DFT results

crystal; functional; result
B for Si in plane 4 (site 1, with 4 Si as neighbours) at a contact of amorphous Ti0.50Si0.50 on Si, sample 6; r2SCAN (VASP, relaxed, k points: 4); "energy change on segregation from the bulk -0.679 eV; electron Schottky barrier shift ΔφBn 0.696 eV; dopant-induced volume change -10.7 Å^3"
Ga-doped a-Ti0.50(Si,Ge)0.50/Si0.5Ge0.5 contact (sample 9, dopant on Ge site 4 in plane 1, next to 3 Ti, 2 Ge and 1 Si); HSE06 + SOC; "energy change on segregation from the bulk -0.776 eV; electron Schottky barrier shift ΔφBn 0.161 eV"